Simulation summary

Task: estimate the SOGGA result for a neutral missing osmium atom (v_Os) in Rb2OsO2F4 (C2/m, monoclinic) (relative to the pure elements, supercell of 36 atoms) (remark: doubtful: it includes the strain energy of another functional's geometry).
Answer: formation energy 6.18 eV